First-principles data

HgTiMoO6 (P3)
functional: r2SCAN
valence-band separation Ev1 − Ev2: 0.11 eV

ZnVF6 (C2/m)
functional: r2SCAN+U shifted to the HSE06 gap
refractive index extrapolated to infinite wavelength: 1.58
electronic dielectric constant: 2.51
refractive index at 589 nm: 1.61
birefringence Δn at long wavelengths: 0.031
birefringence at 589 nm: 0.033
constringence: 35

Zr2VNi (P4/mmm, #123)
functional: r2SCAN
net magnetic moment μ: 0.00 μ_B/atom

Sc2NiZn (P4/mmm, #123)
functional: r2SCAN
product of resistivity and electron mean free path along the least favourable axis: 11.0 ×10⁻¹⁶ Ω m²

CuZnF4 (C2/c, #15)
functional: HSE06
calculated Eg: 5.29 eV

LiCeCuP2 (P3m1, #156)
functional: r2SCAN
in-plane electron effective mass m*ab: 23 mₑ
c-axis electron effective mass: 8.9 mₑ

Fr2RbTlCl6 (Fm-3m, #225)
functional: r2SCAN+rVV10 shifted to the HSE06 gap
refractive index extrapolated to infinite wavelength: 1.71
electronic dielectric constant: 2.92
refractive index at 589 nm: 1.74
constringence: 29
direct absorption onset at α = 1 μm⁻¹: 4.17 eV
calculated onset energy in excess of the band gap Eg: 0.36 eV

LiCa3RuO6 (R-3c)
functional: HSE06
calculated Eg: 2.85 eV